First-principles data

PBEsol gives monoclinic ordered Ge<sub>0.75</sub>Si<sub>0.25</sub>O<sub>2</sub> in C2/m (+0.75% shear strain between [100] and [010]) a CBM effective mass of 0.29 m_0. LDA predicts that rhombohedral NaTaO<sub>3</sub> (sodium tantalum oxide) in R-3 has a CBM effective mass of 1.88 m_0. r²SCAN predicts that trigonal AlBN<sub>2</sub> in P3m1 (at 10 GPa) (remark: doubtful) has a CBM effective mass of 0.66 m_0. PBE predicts that Mg2Cd3HgTe6 in Cm (+3% biaxial strain in the (100) plane) has a CBM effective mass of 0.07 m_0. RPBE predicts that Si2GeO6 in C2 has a CBM effective mass of 0.67 m_0. PBEsol gives tetragonal TiO<sub>2</sub> (titania) in P4<sub>2</sub>/nmc (on the lattice of HfO2) a CBM effective mass of 0.68 m_0. In the lab, unstrained TiO2 (anatase, I41/amd) shows an electron mass of 1 m_e (single crystal). r²SCAN+rVV10 gives WO2 in P63/mmc a CBM effective mass of 0.59 m_0. AM05 predicts that Na3Ag2Cl5 in C2/m has a CBM effective mass of 0.37 m_0. PBEsol gives trigonal YInGa<sub>2</sub>O<sub>6</sub> in P-3m1 (-1.5% biaxial strain in the (0001) plane) a CBM effective mass of 0.29 m_0. RPBE gives tetragonal TaSbV<sub>2</sub>O<sub>10</sub> in P4 (-1.6% biaxial strain in the (001) plane) a CBM effective mass of 1.21 m_0. LDA gives orthorhombic ordered KCl<sub>0.75</sub>Br<sub>0.25</sub> in Pmmm (-2.4% biaxial strain in the (010) plane) a CBM effective mass of 0.35 m_0. PBEsol predicts that Mg2Cd3O5 in R3m has a CBM effective mass of 0.12 m_0. r²SCAN predicts that orthorhombic Pb<sub>3</sub>HfTi<sub>2</sub>O<sub>9</sub> in Cmmm (remark: doubtful) has a CBM effective mass of 0.79 m_0. r²SCAN gives cubic AuInCo<sub>4</sub>Se<sub>8</sub> in F-43m a CBM effective mass of 0.45 m_0. PBE predicts that tetragonal Mg<sub>2</sub>ScNbO<sub>6</sub> in P4/mmm has a CBM effective mass of 0.30 m_0. r²SCAN+rVV10 predicts that Sr2ZrPbO6 in P4mm (on the lattice of Sr2ZrTiO6) has a CBM effective mass of 0.29 m_0. GLLB-SC predicts that wurtzite aluminum nitride (+1% uniaxial strain along [0001]) has a CBM effective mass of 0.31 m_0. PBEsol gives InAl4Sb5 in R3m (on the lattice of InGa4Sb5) (remark: doubtful) a CBM effective mass of 0.30 m_0. LDA predicts that rhombohedral K<sub>5</sub>CuSb<sub>2</sub> in R-3m (+2.4% biaxial strain in the (0001) plane, other dimensions held) has a CBM effective mass of 0.17 m_0. r²SCAN predicts that tetragonal ordered AlSb<sub>0.5</sub>As<sub>0.5</sub> in P-4m2 has a CBM effective mass of 0.18 m_0. LDA gives cubic Rb<sub>2</sub>CuSbCl<sub>6</sub> in Fm-3m a CBM effective mass of 0.35 m_0. PBE+D4 predicts that Mg3Zn2O5 in C2/m (-1.6% biaxial strain in the (001) plane) has a CBM effective mass of 0.28 m_0. PBE+D3(BJ) predicts that quartz-type gallium orthophosphate (+2% biaxial strain in the (0001) plane) has a CBM effective mass of 0.52 m_0. GLLB-SC predicts that tetragonal TiSiO<sub>4</sub> (titanium orthosilicate) in I4<sub>1</sub>md (-0.75% biaxial strain in the (100) plane) (remark: doubtful) has a CBM effective mass of 2.87 m_0.